DFT results

α-quartz SiO2 (P3221, trigonal), nearest-neighbor Zr_Si–Sn_Si pair, in its lowest form at each charge; HSE06 (remark: the supercell may bias an open shell's anisotropy; not checked against measurements); linear strain dependence of the formation energy under in-plane biaxial tension on (001), defect charge +1, Fermi level pinned at the valence band edge -44 meV/%; minimum ∂E_form/∂ε over orientations, uniaxial tension along [100] with lateral relaxation, charge state +1, Fermi level at E_v -55 meV/%; maximum strain derivative of the defect formation energy over orientations, uniaxial tension along [100], charge state +1, Fermi level at the VBM 28 meV/%
Mo interstitial in a-La2Si2O7, mean over cells' lowest sites; DD-PBE0 on r2SCAN geometries (remark: not checked against measurements; a learned potential made the glass; this method may prefer other sites); (5+/4+) thermodynamic transition level above the valence band edge 3.25 eV
Au₁ on 1.5% biaxially strained (tensile) graphene; r2SCAN+rVV10; shortest adatom–C bond length at the global-minimum site 2.33 Å; adatom height at the lowest-energy site, relative to the outermost atom of the clean surface 2.44 Å; q_Bader at the most stable adsorption site -0.07 e; absolute value of the Hirshfeld-projected spin moment on the adatom, most stable site 0.77 Bohr magnetons
hydroxylated monoclinic HfO2(001), with 7.6 bridging OH per nm², then modified (added HCl: 5.7 per nm²), recoil ejection of Cl from the surface, kick along the outward normal to the Cl atom, which has no covalent bonds to the surface and is outermost, 1.06 nm² cell at 0 K, one trajectory after a recoil of 5.597 eV; r2SCAN molecular dynamics; ΔPE at 10.3 fs 0.49 eV; ΔPE at 19.3 fs 1.12 eV; ΔPE at 29.8 fs 1.80 eV; ΔPE at 41.8 fs 2.41 eV; ΔPE at 55.3 fs 2.91 eV
aqueous conversion of [As(C2O4)2(OH)2]⁻ (octahedral, singlet, ligand bound by 4 carboxyl O) to [As(C2HO4)(C2O4)(OH)3]⁻ (octahedral, singlet, ligand bound by 3 carboxyl O, protonated at carboxyl O), balanced by liquid water; ligand, in any protonation state: oxalate; r2SCAN-D4/SMD//B3LYP-D4 with no outer waters (remark: not checked against measurements); change in standard Gibbs free energy at 25 °C 26.9 kJ mol⁻¹
elementary step Mo(C6H6)2(ads) → Mo(cyclo[CCHCHCHCHCH])(C6H6)(ads) + H(ads) on Mo(110) precovered with 9.1 CO nm⁻², 1.75 nm² cell; harmonic transition-state theory on RPBE//rev-vdW-DF2 (remark: the barrier may be too low, as DFT didn't follow the whole path; any barrier to entering the layer is left out; DFT didn't follow the whole path; may be too fast, as any rise to the separated fragments isn't counted); log10(s_r) at 300 °C, with s_r the reactive sticking coefficient without blocking by the layer -17.5
bare (100) face of MgO, Ga atom (bonded to 3 C, and to O of the surface) of intact adsorbed GaEt3, coverage 0.71 per nm²; r2SCAN on r2SCAN+rVV10 geometries; Bader charge on Ga in the ground state 1.27 e; Bader atomic charge q(Ga) in the core-hole final state, hole charge counted 1.51 e; number of electrons gained by the adsorbate on core-hole formation from Bader analysis, which overestimates the charge transfer 0.18
α-quartz GeO2, nearest-neighbor Y_Ge–Y_Ge pair, charge -1, spin 1/2, about C1 symmetry, nucleus: O with 2 Ge at 1.77 to 1.93 Å and 1 Y at 2.37 Å, part of the defect, 2.42 Å from the atom with the most spin; r2SCAN on HSE06 geometries (remark: this charge is never the stable one); atomic spin population (Voronoi partitioning) 0.060 electrons
amorphous oxide with a metal composition of In:Ga:Zn = 10:1:1, O atom (bonded to 3 In and 1 Zn at 2.03 to 2.23 Å), defect-free, quenched sample 5; r2SCAN with semicore states (remark: such values missed their lab check; a learned potential made the glass; the sign means little, as η is near 1); ¹⁷O quadrupolar coupling constant C_Q 2.60 MHz
monoclinic ZrO2 (P21/c), Cl on O's site next to Mg on Zr's site, charge 0, spin 1/2, on the O site with 3 Zr at a mean 2.09 Å, about C1 symmetry, nucleus: Zr with 7 O at 2.09 to 2.21 Å and 1 Cl at 3.26 Å, 2.14 Å from the atom with the most spin; HSE06 (remark: this charge is never the stable one; the isotropic part is numerically unsure by about 3 MHz; the isotropic part lacks core polarization); isotropic ⁹¹Zr HFCC 11.7 MHz
the reaction SiH3N(CH3)2* → SiH2N(CH3)2* + H* on Ni/Si-terminated NiSi(111) precovered with 3.5 N(CH3)2 per nm², 1.16 nm² cell; harmonic transition-state theory on RPBE//rev-vdW-DF2 (remark: the barrier may be far too high, as the path may not begin at the reactant's lowest pose; getting through the layer probably has a higher barrier; may be too fast, as any rise to the separated fragments isn't counted); log10(s_r) at 300 °C, with s_r the reactive sticking coefficient without blocking by the layer -22.3
the gas-phase dissociation MnCp(CO)2(NH3)⁻ (in loosely held pieces) → Mn(CO)2(NH3) + Cp⁻; ωB97M-V//ωB97X-D3(BJ) (remark: not checked against measurements; the double hybrid and the other functionals disagree; spin-contaminated); energy of dissociation at 0 K 2.56 eV